Relaxed structures from a DFT study of interstitial O near the interface of amorphous ZrO2 on amorphous Al2O3

They can include metastable forms and reference structures, such as a clean host or a free molecule. Learned potentials proposed many of the starting structures, and made any amorphous part.

A periodic cell (Al52O159Zr40, charge +1, net moment 1 μB), relaxed in r2SCAN:
251
Lattice="11 0 0 0 11 0 0 0 23.5601" pbc="T T T"
Al 7.725 5.675 0.01
Al 3.271 7.148 0.101
O 0.677 4.519 0.162
Zr 10.996 6.561 0.201
Zr 4.599 2.3 0.447
Zr 1.061 9.481 0.399
O 3.727 5.418 0.545
O 2.269 0.159 0.578
O 9.562 3.104 0.552
O 7.028 7.199 0.566
Zr 8.084 1.783 0.811
O 10.031 8.291 1.045
Zr 7.972 8.904 1.029
Zr 4.44 10.01 1.055
O 1.602 7.561 1.312
O 4.342 7.788 1.434
O 8.57 10.916 1.357
O 7.414 4.946 1.621
O 0.815 1.945 1.674
O 6.272 9.822 1.758
Zr 5.345 5.816 1.901
O 4.298 1.087 1.995
O 4.987 3.679 2.019
O 10.18 5.859 2.116
Zr 10.982 3.8 2.184
O 0.707 9.832 2.396
O 6.927 1.59 2.561
O 3.289 9.874 2.72
Zr 2.068 0.613 2.775
O 1.611 4.325 3.062
Zr 10.601 8.07 3.051
O 8.456 8.928 3.096
Zr 2.935 7.932 3.277
Zr 8.274 5.326 3.428
O 3.909 6.153 3.379
O 6.617 6.684 3.398
Zr 7.406 10.767 3.464
Zr 5.184 2.376 3.598
O 9.491 3.603 3.607
O 1.207 7.061 3.947
O 3.309 1.584 4.135
O 9.077 0.727 4.168
O 6.934 3.89 4.225
O 9.377 6.962 4.395
O 0.98 0.762 4.472
O 6.034 9.551 4.461
Zr 2.661 4.979 4.607
O 4.402 3.909 4.699
Zr 7.451 7.939 4.876
Zr 8.36 2.48 5.03
O 10.892 8.968 4.956
O 6.501 1.4 5.123
O 3.413 8.392 5.177
Zr 10.414 10.837 5.51
O 1.803 3.389 5.639
O 8.455 9.684 5.622
O 7.538 5.95 5.683
Zr 2.357 1.408 5.987
Zr 5.825 4.755 5.982
Zr 10.934 7.138 6.03
O 1.622 5.907 6.172
Zr 4.776 9.446 6.16
O 4.171 0.418 6.32
O 10.048 1.947 6.271
O 10.214 5.165 6.286
O 4.176 5.918 6.45
O 7.721 3.437 6.72
O 6.51 8.298 6.664
O 1.332 10.843 6.76
O 4.88 3.253 7.185
Zr 0.757 4.121 7.221
Zr 5.788 1.421 7.441
O 1.105 8.077 7.447
Zr 8.509 5.229 7.523
O 7.812 0.797 7.633
O 9.377 7.32 7.625
Zr 7.839 9.685 7.565
O 9.958 10.449 7.566
Zr 2.893 6.903 7.681
O 1.615 2.312 7.913
O 5.853 10.353 7.937
O 6.443 5.309 7.962
O 3.769 8.748 7.984
Zr 9.582 1.598 8.248
O 10.037 3.716 8.423
Zr 0.794 9.873 8.443
O 1.549 5.46 8.558
O 4.071 1.033 8.938
Zr 5.119 4.232 9.02
O 6.236 2.445 9.211
O 4.11 6.069 9.415
O 0.046 0.733 9.518
O 8.462 9.285 9.471
Zr 4.357 10.057 9.548
O 8.639 5.566 9.551
Zr 2.272 1.783 9.798
O 3.24 3.651 9.767
Zr 9.551 7.426 9.841
O 2.243 10.44 9.819
O 0.117 8.719 10.049
O 8.965 2.156 10.12
O 5.828 8.489 10.165
O 2.328 7.409 10.323
Zr 2.133 5.321 10.501
O 0.865 3.652 10.629
Zr 9.621 4.033 10.606
O 5.882 10.942 10.719
O 10.737 6.021 11.047
Zr 5.629 1.891 11.072
O 5.593 4.062 11.063
Zr 4.497 7.272 11.071
Zr 7.356 9.593 11.151
Zr 10.226 0.826 11.456
O 3.716 1.615 11.467
O 8.518 7.772 11.508
O 3.723 9.131 11.473
Zr 1.606 8.953 11.578
O 1.313 1.399 11.783
O 8.268 0.332 11.918
O 8.24 4.457 12.134
O 3.291 5.898 12.215
O 6.194 6.58 12.249
O 10.196 2.718 12.271
Al 6.516 4.83 12.282
O 10.98 10.084 12.318
Al 0.913 3.136 12.363
Al 10.829 6.248 12.826
Al 2.77 1.195 12.928
O 6.502 2.103 12.903
O 1.157 7.441 13.013
Al 7.698 7.305 13.054
O 7.218 9.072 13.134
O 0.75 4.762 13.18
Al 8.15 1.352 13.474
O 2.152 10.452 13.458
O 2.237 2.862 13.571
O 9.191 6.263 13.648
O 4.289 0.645 13.815
Al 2.727 6.577 13.798
O 9.843 0.736 13.858
O 6.608 4.563 14.043
Al 8.411 4.532 14.106
O 3.546 8.138 14.132
Al 0.336 10.655 14.072
Al 5.664 1.54 14.373
O 8.662 2.813 14.449
Al 3.678 9.991 14.423
O 7.078 0.485 14.709
O 4.407 5.863 14.716
Al 6.969 9.719 14.747
Al 1.533 4.065 14.821
O 6.922 7.213 14.808
Al 5.114 7.523 14.869
O 0.868 1.172 15.1
Al 10.233 2.101 15.079
O 5.304 9.375 15.106
O 1.926 5.808 15.24
Al 5.411 4.579 15.318
O 10.777 9.658 15.422
O 10.842 3.808 15.471
O 5.233 2.761 15.612
O 8.422 5.17 15.945
O 8.197 9.151 15.882
O 3.183 10.855 15.966
Al 8.237 7.267 16.056
Al 2.19 1.365 16.215
O 2.388 3.195 16.186
O 9.99 7.047 16.331
O 9.665 1.227 16.515
Al 10.207 5.141 16.573
Al 9.262 10.441 16.562
Al 10.963 8.471 16.701
O 5.009 7.361 16.767
Al 2.106 6.244 16.972
O 5.825 4.835 17.09
O 3.728 7.504 17.085
Al 5.509 2.524 17.41
O 1.473 7.907 17.405
Al 7.638 4.687 17.519
O 0.639 5.475 17.539
Al 4.069 10.606 17.459
O 7.26 2.876 17.57
Al 8.538 1.7 17.738
O 7.514 7.043 17.713
O 7.929 0.06 17.751
O 5.315 0.838 17.809
O 10.246 9.692 17.848
O 2.534 1.515 17.943
Al 2.524 3.4 17.971
O 3.156 5.252 18.029
O 5.296 9.479 18.035
O 9.523 4.354 18.105
Al 6.035 7.942 18.325
O 2.717 10.128 18.49
O 4.327 3.242 18.617
Al 4.853 5.084 18.648
Al 6.545 10.597 18.702
Al 2.024 8.624 18.929
O 1.133 3.566 19.099
Al 0.11 5.069 19.225
O 9.127 2.001 19.344
O 7.579 5.033 19.309
O 5.337 6.684 19.334
O 7.194 8.929 19.449
Al 10.597 10.393 19.441
Al 8.058 6.751 19.494
Al 2.5 0.555 19.572
O 9.757 6.796 19.688
O 0.695 0.716 19.77
Al 8.791 3.759 19.778
O 0.588 9.008 19.894
O 1.112 6.254 20.168
O 2.989 7.95 20.207
O 6.592 0.477 20.296
Al 0.843 2.413 20.425
O 5.241 4.525 20.447
O 2.614 2.065 20.517
Al 3.881 3.264 20.594
O 9.297 10.683 20.566
Al 8.187 1.244 20.718
O 10.262 4.151 20.727
Al 10.988 7.549 20.655
O 3.647 10.687 20.784
O 7.761 3.008 21.022
Al 2.663 6.334 21.047
O 7.261 7.067 21.095
Al 5.704 6.149 21.18
Al 7.145 8.828 21.241
O 2.896 4.553 21.371
Al 3.883 8.919 21.419
Al 5.176 0.345 21.472
O 4.981 2.281 21.59
O 5.569 9.417 21.706
Al 6.327 3.49 21.826
O 4.294 6.978 21.949
O 0.37 2.413 22.155
O 0.004 8.059 22.336
Al 9.441 10.597 22.34
O 8.422 1.017 22.476
O 6.417 5.114 22.529
O 8.273 9.281 22.541
Al 10.291 3.849 22.602
O 1.912 6.38 22.692
O 9.373 5.49 22.928
O 0 10.931 23.043
Al 2.44 4.563 23.147
O 3.053 8.938 23.067
O 5.049 0.399 23.241
Al 1.231 1.544 23.507
O 6.542 2.739 23.483
O 2.71 2.792 23.459

A periodic cell (Al52O159Zr40, charge +1, net moment 1 μB), relaxed in r2SCAN:
251
Lattice="11 0 0 0 11 0 0 0 23.5601" pbc="T T T"
O 0.684 4.499 0.14
Al 3.272 7.12 0.098
Zr 0.006 6.548 0.162
Zr 4.604 2.25 0.429
Zr 1.091 9.455 0.38
O 9.588 3.088 0.515
O 2.288 0.14 0.587
O 3.71 5.392 0.563
O 7.065 7.223 0.556
Zr 8.113 1.775 0.814
O 10.073 8.284 1.04
Zr 8.018 8.904 1.038
Zr 4.462 9.979 1.061
O 1.637 7.54 1.29
O 4.355 7.758 1.439
O 8.58 10.925 1.437
O 7.423 4.953 1.608
O 0.823 1.926 1.669
O 6.298 9.805 1.758
Zr 5.339 5.781 1.885
O 4.327 1.06 2.002
O 4.988 3.657 2.016
O 10.192 5.853 2.118
Zr 10.979 3.789 2.152
O 0.741 9.8 2.393
O 6.956 1.603 2.606
O 3.316 9.856 2.739
Zr 2.067 0.583 2.767
O 1.607 4.307 3.049
Zr 10.619 8.047 3.041
O 8.48 8.915 3.109
Zr 2.948 7.913 3.262
Zr 8.278 5.322 3.4
O 3.918 6.129 3.384
O 6.624 6.674 3.395
Zr 7.422 10.761 3.436
Zr 5.178 2.369 3.592
O 9.48 3.581 3.581
O 1.22 7.049 3.925
O 3.296 1.572 4.126
O 9.058 0.715 4.231
O 6.933 3.906 4.231
O 9.371 6.947 4.399
O 0.977 0.729 4.482
O 6.045 9.559 4.463
Zr 2.64 4.972 4.588
O 4.388 3.893 4.706
Zr 7.439 7.93 4.876
O 10.893 8.961 4.949
Zr 8.343 2.492 5.038
O 6.472 1.44 5.181
O 3.419 8.357 5.192
Zr 10.409 10.814 5.525
O 1.781 3.377 5.626
O 7.5 5.969 5.724
O 8.473 9.635 5.667
Zr 2.35 1.409 5.973
Zr 5.804 4.742 5.984
Zr 10.875 7.13 6.03
O 1.56 5.899 6.139
Zr 4.771 9.448 6.147
O 4.163 0.421 6.324
O 10.052 1.983 6.296
O 10.149 5.163 6.293
O 4.13 5.887 6.464
O 7.677 3.451 6.734
O 6.486 8.306 6.672
O 1.34 10.842 6.789
O 4.853 3.248 7.204
Zr 0.7 4.099 7.183
Zr 5.782 1.421 7.425
O 1.06 8.092 7.413
Zr 8.46 5.243 7.547
Zr 2.838 6.92 7.623
Zr 7.83 9.666 7.59
O 9.96 10.446 7.586
O 7.809 0.79 7.651
O 9.336 7.324 7.666
O 1.589 2.319 7.916
O 6.388 5.327 7.991
O 3.738 8.751 7.967
O 5.842 10.356 7.952
Zr 9.577 1.597 8.256
O 9.991 3.736 8.444
Zr 0.799 9.873 8.441
O 1.514 5.44 8.509
O 4.04 1.009 8.954
Zr 5.076 4.23 9.027
O 6.198 2.458 9.231
O 0.043 0.732 9.527
O 4.007 6.15 9.462
O 8.462 9.309 9.522
Zr 4.344 10.017 9.537
O 8.567 5.59 9.591
O 3.207 3.679 9.748
Zr 2.249 1.768 9.788
Zr 9.458 7.426 9.895
O 2.223 10.438 9.855
O 8.957 2.149 10.137
O 1.998 7.497 10.076
O 0.105 8.659 10.075
O 5.883 8.486 10.153
Zr 2.074 5.317 10.444
O 0.862 3.662 10.617
Zr 9.604 4.052 10.618
O 5.802 10.919 10.79
Zr 5.601 1.885 11.085
O 5.559 4.1 11.081
O 10.688 6.024 11.065
Zr 4.708 7.183 11.111
Zr 7.346 9.64 11.218
O 3.667 8.925 11.341
Zr 10.191 0.9 11.467
O 3.683 1.683 11.464
O 8.508 7.85 11.613
Zr 1.554 8.982 11.622
O 1.291 1.422 11.792
O 8.223 0.364 11.947
O 3.192 6.061 12.088
O 8.265 4.431 12.152
O 6.283 6.511 12.242
O 10.209 2.793 12.259
Al 6.554 4.748 12.325
O 10.952 10.122 12.274
Al 0.927 3.174 12.368
Al 10.805 6.263 12.847
Al 2.756 1.213 12.924
O 6.468 2.144 12.92
O 1.122 7.484 13.02
Al 7.638 7.336 13.146
O 0.786 4.808 13.168
O 7.014 9.081 13.18
O 2.119 10.444 13.423
Al 8.114 1.372 13.517
O 2.246 2.88 13.57
O 4.296 0.584 13.735
O 9.16 6.287 13.677
O 9.857 0.835 13.783
Al 2.754 6.607 13.77
Al 0.294 10.72 14.035
O 6.648 4.583 14.086
O 3.634 8.175 14.052
Al 8.438 4.558 14.179
Al 5.622 1.515 14.373
Al 3.617 9.996 14.442
O 8.644 2.828 14.476
O 4.417 5.813 14.57
O 7.034 0.459 14.7
Al 1.558 4.086 14.838
Al 6.848 9.684 14.846
O 6.808 7.283 14.896
O 0.859 1.182 15.103
Al 10.233 2.143 15.087
Al 4.937 7.482 15.137
O 2.015 5.806 15.226
Al 5.4 4.567 15.317
O 10.563 9.717 15.268
O 10.839 3.859 15.439
O 5.183 9.458 15.444
O 5.216 2.742 15.598
O 8.143 9.17 15.92
O 3.187 10.918 15.929
O 8.454 5.218 15.977
Al 8.191 7.31 16.12
Al 2.199 1.361 16.231
O 2.39 3.199 16.185
O 1.772 8.491 16.29
O 9.989 7.104 16.369
O 9.624 1.243 16.484
Al 0.011 8.542 16.498
Al 9.269 10.443 16.543
Al 10.273 5.211 16.603
O 4.292 7.231 16.789
Al 2.398 6.163 16.964
O 5.848 4.864 17.058
Al 4.335 10.312 17.199
Al 5.537 2.347 17.378
O 7.264 2.853 17.537
Al 7.643 4.673 17.506
O 0.779 5.465 17.495
O 5.402 0.654 17.625
O 1.732 7.749 17.592
O 7.315 7.106 17.671
O 10.399 9.719 17.747
O 8.044 0.004 17.841
Al 8.54 1.682 17.766
O 2.515 1.541 17.939
Al 2.543 3.366 17.985
Al 5.56 7.559 17.973
O 9.602 4.41 18.118
O 3.228 5.103 18.113
O 5.47 9.275 18.165
O 2.936 10.085 18.379
O 4.446 3.107 18.623
Al 4.942 4.92 18.672
Al 6.773 10.302 18.821
Al 2.143 8.724 19.03
O 1.154 3.521 19.134
Al 0.171 5.03 19.186
O 9.137 2.084 19.342
O 7.586 5.106 19.252
O 5.267 6.558 19.364
Al 7.961 6.982 19.449
Al 10.657 10.385 19.381
Al 2.663 0.519 19.457
O 7.574 8.88 19.641
O 0.829 0.637 19.714
O 9.685 6.9 19.662
Al 8.804 3.861 19.794
O 0.64 9.011 19.877
O 1.114 6.258 20.138
O 6.658 0.434 20.28
O 3.041 7.931 20.251
Al 0.949 2.299 20.396
O 2.709 1.996 20.495
O 5.322 4.424 20.486
Al 3.946 3.203 20.608
Al 10.969 7.549 20.601
O 9.422 10.788 20.552
Al 8.231 1.276 20.711
O 10.257 4.26 20.74
O 3.723 10.622 20.759
Al 2.668 6.302 21.023
O 7.824 3.048 21.073
Al 5.693 6.085 21.199
O 7.225 6.985 21.163
O 2.947 4.521 21.355
Al 7.217 8.732 21.357
Al 3.961 8.878 21.447
Al 5.245 0.291 21.459
O 5.034 2.221 21.623
O 5.644 9.382 21.744
Al 6.357 3.461 21.86
O 4.311 6.946 21.981
O 0.394 2.395 22.1
O 0.043 8.053 22.308
Al 9.5 10.615 22.3
O 8.425 0.991 22.489
Al 10.304 3.847 22.546
O 6.362 5.073 22.609
O 8.376 9.278 22.576
O 1.922 6.345 22.67
O 9.376 5.495 22.948
Al 2.451 4.536 23.127
O 3.086 8.921 23.077
O 0.028 10.946 23.07
O 5.055 0.353 23.24
O 2.717 2.763 23.443
Al 1.228 1.519 23.492
O 6.555 2.699 23.52
Al 7.72 5.69 23.546

A periodic cell (Al52O159Zr40, charge +2), relaxed in r2SCAN:
251
Lattice="11 0 0 0 11 0 0 0 23.5601" pbc="T T T"
O 0.7 4.507 0.118
Zr 0.013 6.538 0.187
Zr 1.102 9.466 0.316
Zr 4.604 2.241 0.437
O 2.305 0.138 0.532
O 9.591 3.088 0.512
O 3.825 5.356 0.523
O 6.964 7.172 0.555
Zr 8.1 1.784 0.786
O 9.895 8.189 0.996
Zr 7.932 8.865 0.999
Zr 4.407 9.999 1.062
O 8.506 10.908 1.393
O 1.372 7.63 1.457
O 4.305 7.733 1.469
O 0.82 1.913 1.636
O 7.438 4.927 1.595
O 6.227 9.768 1.771
Zr 5.392 5.742 1.917
O 4.312 1.026 2.006
O 4.992 3.629 2.05
Zr 10.97 3.77 2.143
O 10.176 5.759 2.098
O 0.582 9.949 2.268
O 6.952 1.612 2.588
O 3.195 9.814 2.72
Zr 2.006 0.583 2.754
Zr 10.627 8.159 2.924
O 1.644 4.28 2.99
O 8.461 8.941 3.091
Zr 2.964 7.866 3.281
Zr 8.334 5.327 3.375
O 3.939 6.089 3.4
O 6.666 6.66 3.391
Zr 7.404 10.755 3.36
Zr 5.183 2.324 3.604
O 9.515 3.566 3.618
O 1.189 7.046 3.948
O 3.277 1.567 4.115
O 6.969 3.915 4.225
O 9.002 0.66 4.28
O 9.425 6.969 4.338
O 0.965 0.73 4.494
Zr 2.69 4.852 4.543
O 6.085 9.594 4.483
O 4.423 3.833 4.743
O 10.97 9.038 4.822
Zr 7.478 7.931 4.881
Zr 8.345 2.486 5.051
O 6.461 1.485 5.211
O 3.438 8.309 5.213
Zr 10.392 10.805 5.537
O 1.72 3.345 5.611
O 7.554 5.981 5.733
Zr 0.083 7.133 5.766
O 8.57 9.494 5.773
Zr 2.372 1.412 5.964
Zr 5.873 4.709 5.981
O 1.671 5.84 6.073
Zr 4.807 9.451 6.154
O 4.197 0.425 6.338
O 10.059 1.969 6.301
O 10.203 5.372 6.441
O 4.213 5.866 6.468
O 7.716 3.49 6.735
O 6.46 8.279 6.652
O 1.42 10.81 6.782
O 4.9 3.227 7.209
Zr 0.702 4.114 7.199
Zr 5.836 1.387 7.439
O 1.004 8.048 7.353
Zr 2.903 6.907 7.525
Zr 8.45 5.302 7.59
O 10.038 10.414 7.599
O 7.852 0.726 7.661
Zr 7.901 9.491 7.68
O 1.619 2.329 7.921
O 8.935 7.478 7.931
O 6.389 5.34 8.007
O 3.679 8.774 7.959
O 5.87 10.309 7.969
Zr 9.593 1.554 8.26
O 10.004 3.729 8.443
Zr 0.894 9.861 8.384
O 1.526 5.492 8.481
O 4.091 1.021 8.992
Zr 5.071 4.222 9.008
O 6.233 2.473 9.235
O 3.914 6.224 9.43
O 0.087 0.703 9.533
Zr 4.373 10.02 9.529
O 3.201 3.711 9.736
O 8.548 5.548 9.655
O 8.653 9.45 9.683
Zr 2.254 1.752 9.8
O 2.254 10.449 9.86
Zr 9.392 7.374 9.97
O 8.986 2.115 10.139
O 1.638 7.682 10.087
O 0.343 8.386 10.097
O 5.959 8.473 10.122
Zr 2.046 5.319 10.409
O 0.889 3.645 10.62
Zr 9.603 4.015 10.633
O 5.795 10.911 10.83
Zr 5.596 1.885 11.066
O 5.542 4.127 11.064
O 10.685 5.987 11.08
Zr 4.756 7.171 11.069
O 3.705 8.892 11.294
Zr 7.369 9.668 11.254
Zr 10.199 0.885 11.464
O 3.676 1.722 11.473
O 8.482 7.837 11.659
O 1.295 1.41 11.82
Zr 1.643 9.01 11.807
O 8.225 0.392 11.975
O 3.141 6.143 12.026
O 8.261 4.401 12.161
O 10.224 2.785 12.261
Al 6.551 4.725 12.327
O 6.28 6.495 12.25
O 10.972 10.099 12.268
Al 0.94 3.174 12.378
Al 2.769 1.243 12.939
O 6.455 2.164 12.909
Al 10.792 6.245 12.867
O 1.092 7.487 13.062
O 0.795 4.807 13.179
Al 7.609 7.328 13.179
O 7.013 9.085 13.204
O 2.13 10.441 13.448
Al 8.113 1.391 13.522
O 2.26 2.896 13.581
O 4.291 0.593 13.743
O 9.149 6.272 13.685
O 9.86 0.838 13.783
Al 2.769 6.585 13.769
O 3.608 8.187 14.036
O 6.638 4.578 14.091
Al 0.282 10.736 14.055
Al 8.426 4.558 14.193
Al 5.618 1.537 14.366
O 8.647 2.832 14.483
O 4.406 5.819 14.529
Al 3.636 10.006 14.47
O 7.027 0.482 14.702
Al 1.556 4.091 14.851
O 6.795 7.264 14.903
Al 6.846 9.711 14.855
O 0.868 1.189 15.096
Al 10.236 2.152 15.09
Al 4.929 7.492 15.121
O 2.017 5.808 15.233
Al 5.383 4.574 15.314
O 10.559 9.72 15.272
O 10.839 3.864 15.448
O 5.182 9.452 15.43
O 5.205 2.746 15.601
O 8.135 9.173 15.92
O 3.19 10.927 15.945
O 8.446 5.219 15.98
Al 8.187 7.311 16.115
Al 2.193 1.369 16.24
O 2.386 3.203 16.193
O 1.766 8.502 16.303
O 9.981 7.108 16.364
O 9.635 1.246 16.481
Al 0.003 8.544 16.503
Al 9.263 10.448 16.547
Al 10.262 5.215 16.61
O 4.288 7.223 16.767
Al 2.385 6.173 16.97
O 5.832 4.871 17.051
Al 4.309 10.324 17.233
Al 5.532 2.347 17.382
O 7.257 2.863 17.545
Al 7.626 4.689 17.51
O 0.76 5.494 17.51
O 5.404 0.649 17.647
O 1.74 7.761 17.605
O 7.314 7.097 17.661
O 8.034 0.023 17.822
Al 8.545 1.698 17.755
O 10.388 9.718 17.752
O 2.491 1.543 17.948
Al 2.531 3.37 17.992
Al 5.557 7.553 17.954
O 9.587 4.416 18.119
O 3.206 5.112 18.12
O 5.449 9.268 18.159
O 2.918 10.096 18.403
O 4.422 3.105 18.605
Al 4.916 4.917 18.659
Al 6.749 10.327 18.787
Al 2.126 8.733 19.046
O 1.136 3.542 19.129
Al 0.149 5.054 19.199
O 9.154 2.077 19.333
O 7.579 5.119 19.261
O 5.259 6.555 19.343
Al 7.979 6.998 19.427
Al 10.638 10.389 19.384
Al 2.632 0.536 19.472
O 7.579 8.901 19.591
O 0.804 0.646 19.72
O 9.703 6.896 19.652
Al 8.793 3.856 19.783
O 0.624 9.018 19.891
O 1.095 6.251 20.203
O 6.647 0.438 20.267
O 3.02 7.937 20.272
Al 0.909 2.317 20.384
O 2.676 2.016 20.499
O 5.296 4.416 20.463
Al 3.917 3.214 20.619
Al 10.96 7.56 20.624
O 9.4 10.776 20.553
Al 8.226 1.269 20.688
O 10.241 4.249 20.738
O 3.699 10.646 20.774
O 7.796 3.026 21.033
Al 2.658 6.31 21.048
Al 5.742 6.074 21.136
O 7.241 7.019 21.129
Al 7.211 8.763 21.3
O 2.933 4.54 21.378
Al 3.962 8.912 21.419
Al 5.241 0.305 21.454
O 5.009 2.222 21.625
O 5.64 9.4 21.704
Al 6.345 3.451 21.832
O 4.375 6.944 21.936
O 0.387 2.399 22.097
O 0.079 8.065 22.333
Al 9.473 10.615 22.304
O 8.415 1.004 22.474
Al 10.309 3.855 22.542
O 6.415 5.066 22.536
O 8.336 9.282 22.562
O 2.001 6.396 22.764
O 9.381 5.503 22.942
O 0.018 10.943 23.043
O 3.131 8.891 23.083
O 5.07 0.348 23.244
Al 2.476 4.542 23.151
Al 1.237 1.523 23.463
O 6.541 2.715 23.509
O 2.725 2.767 23.453
Al 7.721 5.678 23.53
Al 3.501 7.08 23.549
